1. Rb₃RuF₆ (rubidium ruthenium fluoride) (space group P-1, triclinic): r2SCAN mean Rb Bader volume 26.2 Å³, mean Ru Bader volume 12.3 Å³, mean F Bader volume 16.1 Å³
2. Sc5O (space group C2/c): r2SCAN mean Sc Bader volume 21.2 Å³, mean O Bader volume 12.8 Å³
3. Ni$_3$IrZn$_4$ (space group Pmmm, #47): r2SCAN mean Ni Bader volume 12.1 Å³, mean Ir Bader volume 17.9 Å³, mean Zn Bader volume 10.8 Å³
4. La$_{15}$Rh$_5$Cd$_2$ (space group R3m, #160): r2SCAN mean La Bader volume 29.4 Å³, mean Rh Bader volume 30.1 Å³, mean Cd Bader volume 33.9 Å³
5. MoO3 (space group Pnma): r2SCAN mean Mo Bader volume 9.1 Å³, mean O Bader volume 14.9 Å³
6. YFe2In (space group Pmma): r2SCAN mean Y Bader volume 16.6 Å³, mean Fe Bader volume 15.2 Å³, mean In Bader volume 28.3 Å³
7. LaMg2Ge2 (space group I4/mmm): r2SCAN mean La Bader volume 24.9 Å³, mean Mg Bader volume 7.0 Å³, mean Ge Bader volume 36.6 Å³
8. Rb$_2$Sc$_2$HfTe$_6$ (space group C2/m, #12): r2SCAN+rVV10 mean Rb Bader volume 30.1 Å³, mean Sc Bader volume 11.8 Å³, mean Hf Bader volume 15.0 Å³, mean Te Bader volume 46.3 Å³
9. Li2CoSiO4 (space group Pna21): r2SCAN+U mean Li Bader volume 3.0 Å³, mean Co Bader volume 11.1 Å³, mean Si Bader volume 2.8 Å³, mean O Bader volume 15.5 Å³
10. Li$_3$Mo(PO$_4$)$_2$ (space group C2/m, #12): r2SCAN+U mean Li Bader volume 3.2 Å³, mean Mo Bader volume 12.4 Å³, mean P Bader volume 2.8 Å³, mean O Bader volume 14.2 Å³
11. Pd$_8$SbTe$_2$ (space group C2/m, #12): r2SCAN mean Pd Bader volume 16.8 Å³, mean Sb Bader volume 17.4 Å³, mean Te Bader volume 19.5 Å³
12. In$_3$Te$_2$Se$_2$ (space group C2/m, #12): r2SCAN+rVV10 mean In Bader volume 19.3 Å³, mean Te Bader volume 38.1 Å³, mean Se Bader volume 30.2 Å³